Calculated properties

stannite-type HgCu2GeS4 by HSE06 => theoretical least direct gap 1.12 eV [experimental value: HgCu2GeS4 (high-temperature orthorhombic, Pmn21): band gap 1.6 eV]
K4Ge2SiTe6 in P1, No. 1 by PBEsol => theoretical least direct gap 1.39 eV